Task: estimate the r²SCAN result for CaZn2Sn2 (C2/m, #12).
Answer: reflectance (450 nm) 62 %, reflectance (550 nm) 58 %, reflectance (633 nm) 62 % and reflectance (650 nm) 62 %

Q: What does r²SCAN+rVV10 give for Ba2InSbAs (P21/m, #11)?
A: The reflectance (450 nm) is 37 %, the reflectance (550 nm) is 35 %, the reflectance (633 nm) is 37 % and the reflectance (650 nm) is 37 %.

Q: What does r²SCAN give for PdPtB (P2/m, #10)?
A: The reflectance (450 nm) is 44 %, the reflectance (550 nm) is 47 %, the reflectance (633 nm) is 49 % and the reflectance (650 nm) is 49 %.

Task: estimate the r²SCAN+rVV10 result for Ba4GaSb4 (P42/nmc).
Answer: reflectance (450 nm) 31 %, reflectance (550 nm) 31 %, reflectance (633 nm) 30 % and reflectance (650 nm) 30 %

Task: estimate the r²SCAN result for Ta4WMn5 (P4/mmm).
Answer: reflectance (450 nm) 59 %, reflectance (550 nm) 60 %, reflectance (633 nm) 59 % and reflectance (650 nm) 59 %

Q: What does r²SCAN give for ScAg2Zn10 (Fmmm, #69)?
A: The reflectance (450 nm) is 62 %, the reflectance (550 nm) is 57 %, the reflectance (633 nm) is 60 % and the reflectance (650 nm) is 61 %.

Task: estimate the r²SCAN+rVV10 result for La7BiSb2N2 (I4/mmm, #139).
Answer: reflectance (450 nm) 36 %, reflectance (550 nm) 28 %, reflectance (633 nm) 22 % and reflectance (650 nm) 23 %

Q: What does r²SCAN give for CaCuGe3 (I4mm, #107)?
A: The reflectance (450 nm) is 58 %, the reflectance (550 nm) is 55 %, the reflectance (633 nm) is 60 % and the reflectance (650 nm) is 61 %.

Q: What does r²SCAN give for La2Cu4AlSn3 (P-4m2, #115)?
A: The reflectance (450 nm) is 47 %, the reflectance (550 nm) is 51 %, the reflectance (633 nm) is 50 % and the reflectance (650 nm) is 50 %.

Q: What does r²SCAN give for RbCoH3 (P63/mmc)?
A: The reflectance (450 nm) is 8 %, the reflectance (550 nm) is 10 %, the reflectance (633 nm) is 17 % and the reflectance (650 nm) is 19 %.

Q: What does r²SCAN give for Ni2PdSb (Pmmn, #59)?
A: The reflectance (450 nm) is 44 %, the reflectance (550 nm) is 50 %, the reflectance (633 nm) is 51 % and the reflectance (650 nm) is 52 %.

Task: estimate the r²SCAN+rVV10 result for GeTe (R-3m, #166).
Answer: reflectance (450 nm) 54 %, reflectance (550 nm) 51 %, reflectance (633 nm) 47 % and reflectance (650 nm) 46 %

Q: What does r²SCAN give for SrPd2InSi (P4/nmm, #129)?
A: The reflectance (450 nm) is 50 %, the reflectance (550 nm) is 68 %, the reflectance (633 nm) is 73 % and the reflectance (650 nm) is 73 %.

Task: estimate the r²SCAN result for TbTc2 (P63/mmc).
Answer: reflectance (450 nm) 62 %, reflectance (550 nm) 63 %, reflectance (633 nm) 64 % and reflectance (650 nm) 65 %

Q: What does r²SCAN give for ScNiSn3 (Cmmm, #65)?
A: The reflectance (450 nm) is 54 %, the reflectance (550 nm) is 55 %, the reflectance (633 nm) is 58 % and the reflectance (650 nm) is 59 %.

Q: What does r²SCAN give for PdPtGa4 (P4/mmm, #123)?
A: The reflectance (450 nm) is 39 %, the reflectance (550 nm) is 68 %, the reflectance (633 nm) is 81 % and the reflectance (650 nm) is 83 %.

Q: What does r²SCAN give for Ag6Zn3Al2 (R-3m, #166)?
A: The reflectance (450 nm) is 73 %, the reflectance (550 nm) is 75 %, the reflectance (633 nm) is 75 % and the reflectance (650 nm) is 77 %.

Task: estimate the r²SCAN result for ScZrZn (I4mm, #107).
Answer: reflectance (450 nm) 57 %, reflectance (550 nm) 55 %, reflectance (633 nm) 56 % and reflectance (650 nm) 55 %

Q: What does r²SCAN give for YSc2Rh3 (P4/mmm, #123)?
A: The reflectance (450 nm) is 30 %, the reflectance (550 nm) is 46 %, the reflectance (633 nm) is 54 % and the reflectance (650 nm) is 55 %.

Task: estimate the r²SCAN result for V3Zn (Cmmm).
Answer: reflectance (450 nm) 52 %, reflectance (550 nm) 55 %, reflectance (633 nm) 55 % and reflectance (650 nm) 55 %

Q: What does r²SCAN give for Ag2Ga4Al3 (P-1, #2)?
A: The reflectance (450 nm) is 82 %, the reflectance (550 nm) is 80 %, the reflectance (633 nm) is 79 % and the reflectance (650 nm) is 79 %.

Q: What does r²SCAN give for LaY5Al4 (P4/mmm, #123)?
A: The reflectance (450 nm) is 59 %, the reflectance (550 nm) is 61 %, the reflectance (633 nm) is 61 % and the reflectance (650 nm) is 61 %.

Q: What does r²SCAN give for MgHf2Cu2 (P4/mbm, #127)?
A: The reflectance (450 nm) is 54 %, the reflectance (550 nm) is 55 %, the reflectance (633 nm) is 59 % and the reflectance (650 nm) is 60 %.

Task: estimate the r²SCAN result for LaPd9Sn2 (P4/mmm, #123).
Answer: reflectance (450 nm) 55 %, reflectance (550 nm) 60 %, reflectance (633 nm) 60 % and reflectance (650 nm) 60 %